Calculated properties

Compound; Functional; Remark; Result
TaPd2/GaAs(001) Schottky junction; r2SCAN with HSE06 band edges; this method failed its lab check; "electron barrier 0.59 eV; hole barrier 0.64 eV"
cubic ZnSe(110)/tetragonal CuInS2(110) heterojunction; r2SCAN+rVV10 with dielectric-dependent hybrid r2SCAN band edges; -; valence offset (film less substrate) -0.71 eV
MoIr3/Ge(111) Schottky junction; r²SCAN; -; interface energy 0.96 J/m²
SiO2(amorphous)/HfO2(largely crystalline) with a layer of 75% Ra–25% Y mixed oxide; r²SCAN; a learned potential made the glass; "threshold shift -0.952 V; added thickness 3.462 Å; energy per cation from its crystalline oxide -0.994 eV"
Ta2O5(100) covered by Al(111); r2SCAN+rVV10; -; spacing 2.01 Å
cubic LaRu2(111)/TiO2(101) [P4_2/mnm] interface; r2SCAN+rVV10; -; "shortest distance across 2.10 Å; interface dipole -1.78 eV"
a-Ga0.8Zr0.2O1.6/GaN insulator-semiconductor interface; r2SCAN with hybrid band edges; a learned potential made the glass; hole barrier 1.277 eV
amorphous HfO2 on monolayer MoSe2; r2SCAN with hybrid band edges; "a learned potential made the glass; this method failed its lab check"; "electron barrier 1.911 eV; hole barrier 2.522 eV"